DFT results

A surface N atom (bonded to H and Si, and to Hf of the adsorbate; donating an H bond to N; level with the adsorbate-free surface's top heavy atom) beside the adsorbed product of the step N-H* + Hf(NMe2)4 → N-Hf(NMe2)3* + HNMe2 on (10-10)-oriented β-Si3N4 with surface concentrations of 4.5 × 10¹⁴ NH2/cm² and 4.5 × 10¹⁴ NH/cm² (coverage 0.76 per nm²) was studied in r2SCAN+rVV10 (remark: the product may have lower forms), where its bond distance R(N–H) equals 1.01 Å, its bond distance R(N–Si) equals 1.70 Å, its d(N–Hf_ads) equals 2.13 Å and its H···acceptor distance of the hydrogen bond donated to N equals 2.28 Å.